| Crystal | System | Functional | Remark | QTAIM charge of the reacting Si atom at the transition state [e] | QTAIM charge of the reacting Hf atom at the transition state [e] |
|---|---|---|---|---|---|
| a-SiO2 with a surface OH coverage of 4.1 per nm² | reaction O-[C4H12NSi]* + Hf(OiPr)4 → O-Hf(OiPr)3* + [C4H12NSi]OiPr (Hf(OiPr)4 = tetraisopropoxohafnium) at a full inhibitor layer of bis(dimethylamino)dimethylsilane (bound by SiMe2(NMe2)2 + H* → SiC4H12N* + C2H7N; 2.1 per nm²), 1.45 nm² periodic slab model | r2SCAN+rVV10 | an unconfirmed saddle; one patch of a glass that a learned potential made; the slab has a lower form | 3.09 | 2.66 |